First-principles data

formula, symmetry, system, method, remark, surface energy γ [J m⁻²]
(100) Co1 Hf1 Si1 surface, P4/nmm, 7.4 Å thick, GGA-PBEsol, -, 2.67
(001) Sn4 Zn1 surface, Ccce, 9.8 Å thick, HSE06, doubtful: it includes the strain energy of another functional's geometry, 0.40
(11-20) ordered Hf1.5Zr0.5BiP surface, P3m1, 9.5 Å thick, HSEsol, doubtful: it includes the strain energy of another functional's geometry, 1.69
CaRh2Ge2, I4/mmm, "(100) surface, 6.2 Å film", r²SCAN, -, 1.55
(110) Ni4 P2 Sr1 surface, Cmmm, 14.9 Å thick, WC, doubtful: it includes the strain energy of another functional's geometry, 1.61
(10-10) In1 Pd3 surface, P63/mmc, 9.8 Å thick, rVV10, doubtful: it includes the strain energy of another functional's geometry, 1.29
(11-20) As2 Mg1 O6 surface, P-31m, 4.8 Å thick, SCAN+rVV10, doubtful: it includes the strain energy of another functional's geometry, 1.49
(001) Co6 Fe5 Si1 surface, Immm, 5.9 Å thick, PBEsol+SOC, -, 2.69
(110) Au1 Mg4 Pd5 surface, P4/mmm, 6.8 Å thick, PET-MAD-S 1.6 (machine-learned potential), -, 1.22
Pd2AgSn4, R-3m, "(10-11) surface, 11.2 Å film", GGA-PBEsol, -, 0.76
Nb5V, C2/m, "(100) surface, 14.5 Å film", PET-MAD-S 1.6 (machine-learned potential), -, 2.38
(100) Ge1 Te2 Y3 surface, Immm, 6.3 Å thick, HSE06, doubtful: it includes the strain energy of another functional's geometry, 1.13
(001) Br1 H1 In1 surface, C2/m, 13.4 Å thick, rev-vdW-DF2, -, 0.16
(001) ordered Hf0.6Ti0.4N surface, I4/mmm, 11.0 Å thick, PET-OMAD-S (machine-learned potential), -, 1.16
(11-20) Au4 Mg1 Y1 Zn2 surface, R-3m, 11.2 Å thick, MACE-MPA-0 (machine-learned potential), -, 0.80
(11-20) N2 Nb1 Y1 surface, P63/mmc, 7.9 Å thick, HSE06, doubtful: it includes the strain energy of another functional's geometry, 2.47